Computed values

- rhombohedral CrSn3Se6 in R3: r²SCAN+rVV10 single-crystal elastic constant C11 90.3 GPa, single-crystal elastic constant C12 53.1 GPa, single-crystal elastic constant C13 43.3 GPa, single-crystal elastic constant C33 68.3 GPa, single-crystal elastic constant C44 22.4 GPa, single-crystal elastic constant C14 -2.9 GPa